| formula | space group | method | remark | highest optical phonon frequency at Γ [cm-1] |
|---|---|---|---|---|
| Co2Ni2GeSi | #99 | DFT-r2SCAN | without LO-TO splitting | 441 |